- CF2⁻ formation through loss of neutral C2F in DEA to gaseous C3F3, parent molecule: trifluoropropargyl radical: ωB97M-V//ωB97X-D3(BJ) (remark: not checked against measurements) thermochemical threshold energy at 0 K 3.76 eV